First-principles data

Crystal  Space group  Case  Theory  Remark  ²⁷Al C_Q [MHz]  EFG asymmetry parameter η  Spin-up minus spin-down electron count in the atom's Voronoi cell [electrons]  s-orbital spin population in the atom's PAW sphere [electrons]  Integrated p spin density inside the atomic PAW sphere [electrons]
α-Al2O3  R-3c  Ta on Al's site, charge -3, spin 1/2, about C1 symmetry, nucleus: Al with 6 O at 1.72 to 2.02 Å, 3.5 Å from the atom with the most spin  HSE06 hybrid DFT  this charge is never the stable one  -10.5  0.30  0.002  0.001  0.001